First-principles data

r²SCAN gives an O atom (neighbours Ga at 1.92 Å (which has 4 O), Zn at 1.98 Å (5 O), In at 2.23 Å (5 O), In at 2.35 Å (5 O); 2.49 Å from the defect) at interstitial H (charge -1; as H on metal; nearest metals In at 1.9 Å, Ga at 2.0 Å, Zn at 2.6 Å, Ga at 3.1 Å and Zn at 3.4 Å) in amorphous form of InGaZnO4 (remark: such values missed their lab check; a learned potential made the glass; usually not the lowest form at this charge) a quadrupole coupling C_Q of ¹⁷O of 3.68 MHz and a field-gradient asymmetry η of 0.80.
LAK on r2SCAN geometries gives an O atom (bonded to 4 In; 3.19 Å from the defect) at an O vacancy holding two H (charge +2; as one H on metal and a hydroxyl; the missing O was bonded to 2 In, 1 Ga and 1 Zn; nearest metals In at 2.1 Å, Zn at 2.2 Å, In at 2.2 Å, Ga at 2.4 Å and Ga at 3.7 Å) in amorphous In-Ga-Zn-O (In:Ga:Zn = 10:1:1) (remark: such values missed their lab check; a learned potential made the glass) a quadrupole coupling C_Q of ¹⁷O of -2.85 MHz.